DFT results

Calculations on Mo5TaTi2 (I4/mmm) with DFT (PBEsol) yield a lowest Γ-point phonon frequency excluding acoustic modes (imaginary reported as negative) of 130.5 cm⁻¹.